Simulation summary

At the PBE level, scandium copper manganese sulfide (ScCuMn2S4) [P4/mmm] (pressurized to 8 GPa) shows a volumetric change of -8.119 %.

At the PBEsol level, TaNbP2 [Pc] (-1.5% biaxial strain in the (001) plane) shows a cell volume per atom of 15.3 Å^3/atom.

According to PET-MAD-S 1.6 (machine-learned potential), hafnium niobium molybdenum nitride (HfNb2Mo3N6) [P3m1] has a C44 of 247.3 GPa, a ν (Hill average) of 0.241, an aggregate compressional wave velocity VP of 7.510 km/s, a transverse wave speed cT in a polycrystalline solid of 4.388 km/s and a θD^el of 659.5 K.

At the r²SCAN+D3(BJ) level, tin oxide (SnO2) [P-3m1] shows a ΔHf of -1.70 eV atom⁻¹. As measured, SnO2 (rutile, P42/mnm) has a formation enthalpy of -138.8 kcal/mol, or -2.006 eV/atom.

At the HSE06 level, a two-dimensional crystal of tin sulfide (SnS) (uniaxial Δa/a0 = +3.2% at fixed transverse dimensions, with a the shortest lattice vector) (remark: doubtful: the k-points may have missed a band edge, or a crossing of bands) shows a valence band maximum below the vacuum level of 4.95 eV.

According to MACE-MPA-0 (machine-learned potential), rubidium potassium vanadium oxide (Rb2KVO8) [I-42m] has a bulk modulus B of 33 GPa.

According to r2SCAN, cadmium manganese selenide (CdMnSe2) [Pm] ((100) plane strained biaxially by +1%) has a maximum spin magnetic moment on a single atom of 4.394 Bohr magnetons, a strain energy of 1.428 meV per atom and a ⟨σ∥⟩ (tension positive) of 0.829 GPa.

According to LDA, intermetallic Ni3Au4 [Cm] (ferromagnetic order) has a total magnetic moment per atom of 0.14 μ_B/atom.

At the PBE level, iron germanide (FeGe2) [Fmmm] (+2% biaxial (110) strain at constant perpendicular cell length) shows a total magnetic moment per atom of 0.00 μ_B/atom.

According to LDA, ordered MgS0.5Te0.5 [P3m1] (remark: doubtful) has a frequency of the lowest Γ-point optical mode (negative values denote imaginary frequencies) of 51.53 cm-1.

According to PBE, a sheet of SnMgO2 (-3% uniaxial strain along a shortest lattice vector) has a strain energy of 3.124 meV per atom and a uniaxial stress (tension positive) of -0.822 N/m.

At the PBE level, tin palladium sulfide (SnPdS2) [Imma] (remark: doubtful: it includes the strain energy of another functional's geometry) shows a ΔHf of -0.38 eV atom⁻¹.

According to GFN1-xTB (tight binding), gallium aluminum arsenide (Ga2AlAs3) [P3m1] (ordered P3m1 structure with 33% unlike-atom pairs) has a cell volume per atom of 23.2 Å^3/atom.

According to SevenNet-l3i5 (machine-learned potential), vanadium cobalt silicide (VCo3Si4) [R3] has a cell volume per atom of 11.7 Å^3/atom.

At the PBE0 level, NdOBr [Cmme] (-0.75% uniaxial strain along [100]) shows a total magnetic moment per atom of 0.00 μ_B/atom.

According to PBEsol, SiSb [P-6m2] has a mean density of states in a window of roughly ±0.2 eV centred on EF of 0.501 states/eV per atom and an avg. Fermi velocity vF of 12.84 10⁵ m/s.